We ran DFT-r2SCAN on an O atom (bonded to 1 Ga and 2 Zn; 3.32 Å from the defect) at an O vacancy holding one H (charge +1; as H on metal; the missing O was bonded to 1 In, 2 Ga and 1 Zn; nearest metals Ga at 1.8 Å, Zn at 2.1 Å, In at 2.3 Å, Ga at 2.3 Å and Ga at 3.4 Å) in amorphous InGaZnO4 (remark: not checked against measurements; a learned potential made the glass; without the cell's charged background, about 0.2 eV higher per unit of positive charge; with the core hole its sign may differ) and found that its O 1s XPS binding energy shift (initial-state approximation) referenced to the mean of all O sites in the defect-free film is -0.42 eV and its initial-state O 1s core-level shift (CLS) from the same atom's binding energy in the pristine structure is 0.15 eV.